First-principles data

[PBEsol] Sc2SiO5 (I41/amd): directional harmonic mean hole mass ⟨1/mh*⟩⁻¹ = 1.712 m_e, arithmetic mean of the Voigt and Reuss shear moduli = 91.92 GPa, Hill-averaged Young's modulus = 234.4 GPa, stiffness matrix element C11 = 348.9 GPa, stiffness matrix element C12 = 120.9 GPa, stiffness matrix element C13 = 111.4 GPa
[r2SCAN] YGaSe2 (R-3m, rhombohedral): directional harmonic mean hole mass ⟨1/mh*⟩⁻¹ = 0.213 m_e
[r²SCAN+rVV10] ThPbI2Br4 (Cc, monoclinic): directional harmonic mean hole mass ⟨1/mh*⟩⁻¹ = 0.698 m_e, energy relative to the composition-weighted average of ThPbI6 and ThPbBr6 in their P-31c forms = 3.366 meV per atom
[optB86b-vdW] BaSeS (Cmcm, orthorhombic): directional harmonic mean hole mass ⟨1/mh*⟩⁻¹ = 0.645 m_e
[r²SCAN+D3(BJ)] TiGeTe6 (C2/m, monoclinic): directional harmonic mean hole mass ⟨1/mh*⟩⁻¹ = 0.397 m_e
[LDA] InSiS3 (P-31m, trigonal): directional harmonic mean hole mass ⟨1/mh*⟩⁻¹ = 1.283 m_e
[r2SCAN] Ga2Al3As3Sb2 (I-4m2): directional harmonic mean hole mass ⟨1/mh*⟩⁻¹ = 0.185 m_e
[r2SCAN] HfTeSe4 (C2/m), sheet, 1 layer: directional harmonic mean hole mass ⟨1/mh*⟩⁻¹ = 0.277 m_e
[r2SCAN] Cd2HgZn2Se5 (R3m, rhombohedral): directional harmonic mean hole mass ⟨1/mh*⟩⁻¹ = 0.217 m_e
[r2SCAN] Ti3MnO8 (Cm, monoclinic) (remark: doubtful): directional harmonic mean hole mass ⟨1/mh*⟩⁻¹ = 2.950 m_e
[PBEsol] Tl2SnFCl5 (I4mm): directional harmonic mean hole mass ⟨1/mh*⟩⁻¹ = 0.722 m_e
[r2SCAN] Cs2CoSe2F (P-3m1, trigonal) (remark: doubtful): directional harmonic mean hole mass ⟨1/mh*⟩⁻¹ = 1.366 m_e
[r²SCAN+rVV10] LiPoO2Br (P21/m) (remark: doubtful): directional harmonic mean hole mass ⟨1/mh*⟩⁻¹ = 2.089 m_e
[r2SCAN] Ba3Lu4O9 (R3): directional harmonic mean hole mass ⟨1/mh*⟩⁻¹ = 1.145 m_e
[r2SCAN] W2SeTe3 (P2/m): directional harmonic mean hole mass ⟨1/mh*⟩⁻¹ = 1.396 m_e
[r2SCAN] CsAcSSe (R3m, rhombohedral) (remark: doubtful): directional harmonic mean hole mass ⟨1/mh*⟩⁻¹ = 0.999 m_e
[r2SCAN] RbBeI3 (C2/m, monoclinic) (remark: doubtful): directional harmonic mean hole mass ⟨1/mh*⟩⁻¹ = 1.774 m_e
[PBEsol] Cd4ZnSe4Te (C2, monoclinic): directional harmonic mean hole mass ⟨1/mh*⟩⁻¹ = 0.145 m_e
[mBJ] Zn3Sn2SiO9 (C2, monoclinic) (remark: doubtful): directional harmonic mean hole mass ⟨1/mh*⟩⁻¹ = 2.207 m_e
[r2SCAN] NaLiMnI2Br2 (C2, monoclinic): directional harmonic mean hole mass ⟨1/mh*⟩⁻¹ = 2.233 m_e, arithmetic mean of the Voigt and Reuss shear moduli = 4.63 GPa, Hill-averaged Young's modulus = 11.77 GPa, highest spin moment of any atom = 4.490 Bohr magnetons, Poisson's ratio (Voigt–Reuss–Hill average) = 0.271, aggregate compressional wave velocity VP = 2.054 km s⁻¹
[PBEsol] NaTaN2 (I-42d) (remark: doubtful): directional harmonic mean hole mass ⟨1/mh*⟩⁻¹ = 1.328 m_e
[PBEsol] Ir4P3N5 (P1, triclinic) (remark: doubtful): directional harmonic mean hole mass ⟨1/mh*⟩⁻¹ = 0.441 m_e
[r²SCAN+rVV10] CdBr2 (R-3m, rhombohedral), atomically thin sheet, 1 layer: directional harmonic mean hole mass ⟨1/mh*⟩⁻¹ = 0.885 m_e
[r2SCAN] CuCoS2 (R-3m): directional harmonic mean hole mass ⟨1/mh*⟩⁻¹ = 0.924 m_e